First-principles data

Calculations on PtNiSi [F-43m] with PBEsol yield a density of 11.30 g/cm³, a mean distance to the nearest neighbour of 2.378 Å, a lattice constant a of 5.492 Å and a mean distance from Ni to its 4 nearest neighbours of 2.378 Å.

With PBE+D3(BJ), we obtain for a two-dimensional crystal of TiSe₂ (parallel-stacked bilayer, Se on top of Ti) a lattice constant a of 3.475 Å, a mean distance to the nearest neighbour of 2.545 Å, a height between the outermost atoms of 9.312 Å and a spacing of the two layers' centres of 6.173 Å.

With LDA, we obtain for NbMo₃ [R3̄m] a volume of 16 Å³ per atom.

With GFN1-xTB (tight binding), we obtain for GeSi2C3 [P63mc] a mean electron effective mass of 0.62 electron masses.

Calculations on stannite-type Cu₂MnSnS₄ with RPBE (remark: doubtful: it includes the strain energy of another functional's geometry) yield a formation energy of -0.4 eV per atom.

With PBEsol, we obtain for Mg2LiAu [R-3m] (2 + 2 superlattice) a volume of 18 Å³ per atom.

Calculations on a two-dimensional crystal of CdSc₂Se₄ (two monolayers stacked with a 180° twist, selenium above scandium) with PBEsol (remark: doubtful) yield an ionization potential of 5.3 eV.

Calculations on ordered CsI₀.₅Br₀.₅ [Pmmm] (3/3 superlattice) with PBE+D3(BJ) yield a hole mass (harmonic mean over directions) of 0.996 m_e.

Calculations on InGaNAs [Pmm2] with PBEsol yield a formation energy of 0.0 eV per atom.

Calculations on Y₂MnNiCo₂ [Pmma] (1/1 superlattice) with PBE (remark: doubtful: it includes the strain energy of another functional's geometry) yield a formation energy of -0.2 eV per atom.

With r2SCAN, we obtain for HfZrSnSiO₈ [Pmm2] (2/2 superlattice) a volume of 12 Å³ per atom.

With PET-OMat-S (machine-learned potential), we obtain for SnCdSeS [R3̄m] (4/4 superlattice) a volume of 24 Å³ per atom.